According to r2SCAN+D3(BJ)-ATM, Sr2ScNbO6 (R-3, rhombohedral) (same cell size and shape as Sr2ScBiO6) (remark: without LO-TO splitting) has a highest phonon wavenumber at q = 0 (without LO–TO splitting) of 776 cm⁻¹.